Computed values

a single interstitial W atom in a-Ga2O3 (defect charge +5, ensemble average over cells) was studied in DD-PBE0 on r2SCAN geometries (remark: not checked against measurements; a learned potential made the glass; charge or spin leaves the guest in some cells; a saddle is unconfirmed; a lower path may be missing; an electronic state is unsure), where its barrier to migrate 10 Å from its lowest site equals 8.14 eV.